Calculated properties

Q: What does HSE06 give for a N–N defect pair (N_O–N_O) in rock-salt MgO (charge +3, spin 1/2, about C2v symmetry, nucleus: Mg with 5 O at 1.97 to 2.13 Å and 1 N at 2.17 Å, 2.17 Å from the atom with the most spin, mean of 2 alike)?
A: The quadrupole coupling eQVzz/h of ²⁵Mg is 1.49 MHz, the field-gradient asymmetry η is 0.16, the net spin on the atom (in its Voronoi cell) is 0.021 electrons, the net s spin on the atom (in its PAW sphere) is 0.003 electrons, the net p spin on the atom (in its PAW sphere) is 0.004 electrons and the net d spin on the atom (in its PAW sphere) is 0.003 electrons.